Simulation summary

At the vdW-DF-C09 level, the zinc copper oxide Zn3CuO4 (space group Pm-3m) shows a mean atomic volume of 9.6 Å3/atom.
According to HSE06 hybrid DFT, C11b Cr2Al (space group I4/mmm) has a mean atomic volume of 12.2 Å3/atom.
According to HSE06 hybrid DFT, Ti2V3Ni intermetallic (space group R-3m) has a mean atomic volume of 13.9 Å3/atom.
According to DFT (PBEsol), HfTi2SiO8 (space group Cmm2) (P = 1.5 GPa) has a mean atomic volume of 10.1 Å3/atom.
At the DFT (PBEsol) level, SiSnO4 (space group P21/c) shows a mean atomic volume of 9.8 Å3/atom.
According to SCAN+rVV10, the cesium gold chloride Cs2AuCl (space group R3m) has a mean atomic volume of 43.1 Å3/atom.
At the HSE06 hybrid DFT level, CaYPt2 intermetallic (space group P4/mmm) shows a mean atomic volume of 21.4 Å3/atom.
At the PET-OMat-S+D3(BJ) (machine-learned potential) level, K2HgBr2Cl2 (space group C2/m) shows a mean atomic volume of 31.3 Å3/atom.
At the r2SCAN meta-GGA level, TiIn intermetallic (space group Pmma) shows a mean atomic volume of 19.1 Å3/atom.
According to r2SCAN meta-GGA, Ag2GaBSeS3 (space group P1) has a mean atomic volume of 19.5 Å3/atom.
According to HSE06 hybrid DFT, the barium tin sulfide BaSnS3 (space group C2/m) has a mean atomic volume of 26.2 Å3/atom.
At the EAM (force field) level, FePt2Ni (space group P4/mmm) shows a mean atomic volume of 12.7 Å3/atom.